Simulation summary

## V3B2 [P4/mbm]
r²SCAN results
ħΩ_p: 4.1 eV
square root of the mean-square Fermi velocity: 0.45 ×10⁶ m/s
ħω_ln: 42 meV
ħω̄_2: 47 meV
electron-phonon coupling constant λ times mean square phonon energy: 390 meV²
phonon energy ħω where cumulative λ(ω) reaches λ/2: 40 meV

## LaPdIn4 [Cmcm]
r²SCAN results
ħΩ_p: 4.1 eV
square root of the mean-square Fermi velocity: 0.69 ×10⁶ m/s
total density of states at E_F (spin up + spin down): 0.33 per eV per atom
λ_e-ph: 0.36
electron-phonon coupling parameter for transport: 0.36
λ_tr-weighted median phonon energy: 9.1 meV